methylated amorphous SiO2 (a model of SiOCH), with 2.8 Si-CH3 and 1.4 OH per nm², pinacolborane adsorbed, 1.45 nm² cell / transition-state theory on optB88-vdW//r²SCAN+rVV10 (remark: not checked against measurements; one patch of a glass that a learned potential made; the slab may have a lower form) / Arrhenius E_des for intact molecular desorption at 250 °C 0.85 eV / log10 k_des (k_des in s⁻¹) for desorption of the intact molecule at 150 °C 7.2 / log10 k_des (k_des in s⁻¹) for desorption of the intact molecule at 250 °C 9.1 / log10 k_des (k_des in s⁻¹) for desorption of the intact molecule at 350 °C 10.4 / log10 k_des (k_des in s⁻¹) for desorption of the intact molecule at 450 °C 11.4
amorphous Si₃N₄ with 4.3×10¹⁴ cm⁻² NH₂ and 4.3×10¹⁴ cm⁻² NH, bis(ethylcyclopentadienyl)ruthenium adsorbed on a full inhibitor layer of butanal (bound by butanal → C4H8O*; 0.9 per nm²), cell footprint 1.16 nm², gas pressure set to 10 Pa / transition-state theory on r²SCAN+rVV10 (remark: not checked against measurements; one patch of a glass that a learned potential made; the slab has a lower form; with estimated vibrations) / log10 of the equilibrium fractional coverage by the intact molecule at 250 °C, ignoring reactions -4.9
Si(111):Cl with a single Cl on every topmost Si atom, In atom (in C2H6In; bonded to 2 C, and to Cl of the surface) of reacted InMe3 (split into C2H6ClIn (with Cl from the slab, with no bond to the surface) and CH3 (on Si)), at a coverage of 0.87/nm² / PBEsol ΔSCF on r²SCAN+rVV10 geometries (remark: not checked against measurements; other products may be lower) / In 3d5/2 core-level shift vs. In bonded to 3 C in gas-phase TMIn -0.38 eV
interstitial H near the interface of amorphous Al2O3 on amorphous SiO2, 3.6 Å into the amorphous SiO2 from interface 2, bonded to 1 O at charge +1, bonded to 1 Si at charge -1, Fermi level at the VBM of amorphous Al2O3, against H2 molecules / HISS (remark: one site in one model; not checked against measurements) / E^f (q = +1) -3.34 eV / E^f (q = -1) 6.32 eV
reduced-density amorphous InGaZnO₄ (ρ = 4.75 g cm⁻³), Zn atom (bonded to 4 O; 3.85 Å from the defect) at an O vacancy holding one H (charge -1; as H on metal; the missing O was bonded to 2 In and 1 Ga; nearest metals Ga at 1.6 Å, In at 2.3 Å, Ga at 3.3 Å, In at 3.6 Å and In at 3.7 Å) / r2SCAN (remark: such values missed their lab check; a learned potential made the glass; metals trap two of the electrons, and in HSE06 such forms are almost never as stable as charge +1) / QCC C_Q for Zn-67 -15.9 MHz / ηQ 0.02
interstitial Al in amorphous Ni₅₀Ta₅₀, largest-void insertion with ionic relaxation, mean of the per-site values / r2SCAN (remark: not checked against measurements; a learned potential made the glass) / solution energy relative to bulk Al -0.03 eV / saddle-point energy of the lowest-barrier hop relative to bulk Al 1.10 eV
adsorbed CH₃N on Ru(101̄5) / rev-vdW-DF2 / net atoms-in-molecules (AIM) charge of the adsorbate -0.57 e / ΔΦ_ads at an area of 1.35 nm² per adsorbate -0.28 eV / top harmonic vibrational frequency of the adsorbed species 2984 cm-1
m-HfO₂ (110) slab in vacuum (P21/c, 8 cation layers), equilibrium in-plane lattice, per-area values based on the as-cut area, adsorbate-free / HSE06 on r²SCAN+rVV10 geometries (remark: not checked against measurements; the k-mesh can miss a band edge) / average ionization potential of the two surfaces 6.85 eV / depth of the conduction band minimum below the vacuum level, averaged over both faces 1.56 eV / calculated electronic band gap (counting any surface states) 5.30 eV
a free-standing (-111) film of 5 cation layers cut from monoclinic (P21/c) ZrO2, with 4 HF taken up on each face per 44 Å² cell / r²SCAN+rVV10 (remark: not checked against measurements) / avg. bond length of surface F (bound to 1 cation) 2.02 Å / average atoms-in-molecules (AIM) charge per surface F atom bonded to 1 cation -0.75 e / mean bond length of surface fluorine with 2 cation neighbours 2.21 Å / mean net Bader charge of surface F coordinated to 2 metal atoms -0.77 e / mean bond length of surface fluorine with 3 cation neighbours 2.27 Å / mean net Bader charge of surface F coordinated to 3 metal atoms -0.79 e
defect complex of an oxygen vacancy and an added nitrogen atom near the a-SiO₂/a-InGaZnO₄ heterointerface (model 2), distance from interface 2 into the amorphous InGaZnO₄: 0.5 Å / HSE06 (remark: one site in one model; includes a wider rearrangement of the stack; this method missed its lab check) / +2/-1 trap level above the valence band edge of amorphous InGaZnO₄ 1.55 eV
amorphous In-Ga-O with In:Ga = 1:5, O atom (of a hydroxyl; neighbours Ga at 1.91 Å (which has 4 O), Ga at 1.97 Å (5 O); H at 0.999 Å; 1.0 Å from the defect) at interstitial H (charge +1; as a hydroxyl; nearest metals Ga at 2.3 Å, Ga at 2.4 Å, Ga at 2.5 Å, In at 3.1 Å and In at 3.2 Å) / r²SCAN ΔSCF (remark: a learned potential made the glass; without the cell's charged background, about 0.2 eV higher per unit of positive charge) / O 1s binding energy relative to the average for oxygen in the defect-free film 1.59 eV
ZrAl3 (space group I4/mmm), (103) surface, outer planes as cut: Al/Al/Al/Al at depths of 0.0/0.4/0.8/1.2 Å, number 2 by rising energy of 2 such terminations, which differ deeper down, axes: 4.0 × 4.0 × 17.3 Å / optB88-vdW//rev-vdW-DF2 (remark: not checked against measurements) / electron work function 4.26 eV; vs experiment: ZrAl3 (phase not stated): work function = 3.31 eV (1400 K, approximate)
F lattice diffusion in bcc W / RPBE (remark: the same calculation in r2SCAN missed its lab check) / activation energy of diffusion, Ea, with any defect formation energy included 1.14 eV
hydrogenated amorphous silicon carbon nitride (SiCN:H) with 39 at.% H (model composition Si₃₆N₂₂C₂₈H₅₄), reaction Si-H + NH3 → Si-NH2 + H2 of one molecule with one Si-H bond, r(Si–H) = 1.49 Å, one bond selected for low ETS, attacked Si CN = 1 (H) + 1 (N) + 2 (C), leaving H CN = 1 (Si) / r²SCAN+rVV10 (remark: barely checked against measurements; the glass is a bond-switching model; probably about 0.2 eV too low, to judge by coupled cluster on molecules; the highest of 2 saddles) / TS energy (relative to the isolated molecule and bare glass) 1.04 eV / E_act with respect to the molecule's most favorable state next to the bond 1.65 eV
SiH₂Cl₂ adsorption complex on hydroxylated rutile SnO₂(110) (4.7 terminal OH/nm², 4.7 bridging OH/nm²), intact molecule, surface coverage 0.78 nm^-2 / r²SCAN+rVV10 / energy cost of deforming the surface to its adsorbed geometry 0.00 eV / ΔE_def of the adsorbate 0.00 eV / ΔE_int of the deformed adsorbate and slab -0.44 eV / nonlocal dispersion contribution to the adsorption energy -0.29 eV / ΔZPE of adsorption 0.02 eV / top harmonic vibrational wavenumber of the adsorbate 2307 cm-1
non-crystalline In–Ga–Zn oxide with [In]:[Ga]:[Zn] = 5:1:6, hydroxyl's O at interstitial H (charge +1) / r²SCAN with a full core hole (remark: such values missed their lab check; a learned potential made the glass; some sites include a lasting rearrangement of the glass) / mean shift of the O K-edge absorption onset relative to the same atom in the defect-free structure (16 sites) 1.90 eV / edge-onset shift ΔE in the O K-edge absorption spectrum versus the same atom in the defect-free host, lowest of 16 sites 1.32 eV / O K-edge XANES onset shift vs. the same atom without the defect (max of 16 sites) 2.51 eV / 1σ(ΔE_onset) for O K-edge absorption over 16 sites 0.27 eV / O K-edge onset shift relative to the same atom without the defect, averaged over the 8 sites bonded to 2 In and 1 Zn 1.92 eV / O K-edge onset shift relative to the same atom without the defect, averaged over the 5 sites bonded to 1 In and 2 Zn 1.75 eV